{"formula": "4H-SiC", "case": "complex of a substitutional O impurity at the C site and a substitutional P impurity at the Si site, polytype 4H, total charge Q = +1, local symmetry Cs", "xc": "HSE06 at r²SCAN's lattice", "average O–Si bond length over 3 bonds to the defect O [Å]": 1.806, "average P–C bond length over 3 bonds to the defect P [Å]": 1.846}